## MnFe2Ni2 [C2/m]
r2SCAN meta-GGA results
remark: doubtful
volume per atom: 12 Å^3/atom